Computed values

derived from AMSET without the carriers' screening of phonons (r2SCAN's bands fitted to HSE06's, with spin-orbit coupling), and from the phonons' Boltzmann equation (r2SCAN) run on MgZn2As2 (space group #164), temperature: 300 finished: zT_max (n-type, 300 K, calculated κ_lat) = 0.21